Computed values

CrSiTe3 (space group R-3, no. 148) | LDA (remark: doubtful: it includes the strain energy of another functional's geometry) | formation energy -0.1 eV atom⁻¹
Al4BSb5 (space group Imm2, no. 44) | PET-MAD-S 1.6+D3(BJ) (machine-learned potential) | formation energy 0.0 eV atom⁻¹